At the r2SCAN+D3(BJ)-ATM level, hexagonal WMoS2Se2 [P-6m2, hexagonal] shows a volume of 19.4 Å³ per atom.
At the MACE-MPA-0 (machine-learned potential) level, monoclinic RuNi3Ge2Si2 [Pm, monoclinic] (-3% isotropic strain within the (001) plane) shows a volume of 13.0 Å³ per atom.
According to rev-vdW-DF2, ScGe2SbTe5 [P3m1] (+3.6% uniaxial strain along [11-20], other dimensions held) has a mean distance to the nearest neighbour of 2.915 Å, a shortest distance from Te to its first shell of neighbours of 2.883 Å and a longest distance from Te to its first shell of neighbours of 3.289 Å.
According to AM05, rhombohedral CoRu3 [R-3m, rhombohedral] (at the lattice parameters of CoCu3) has a density of states within about 0.2 eV of the Fermi level of 1.119 states/eV per atom and a mean Fermi velocity of 4.920 10⁵ m/s.
According to DFT (PBE), wurtzite SiGe [P63mc] has a formation energy of 0.05 eV per atom.
According to r2SCAN meta-GGA, monoclinic TiRuPd2Si8 [P2/m, monoclinic] (under 4 GPa pressure) has a density of states within about 0.4 eV of the Fermi level of 0.354 states/eV per atom.
At the DFT (PBE) level, orthorhombic Ag3Sb [Pmm2, orthorhombic] ([001], [010] shear strain component = +3%) shows a density of states within about 0.2 eV of the Fermi level of 0.293 states/eV per atom, a mean Fermi velocity of 9.384 10⁵ m/s, an energy relative to the unstrained cell of 1.309 meV/atom and a shear stress of 0.693 GPa.
According to GW (G0W0 from PBE), hexagonal GaN [P6_3/mmc, hexagonal] has a calculated smallest direct gap of 2.845 eV. In experiments on GaN (P63mc), the band gap is 3.42 eV (direct).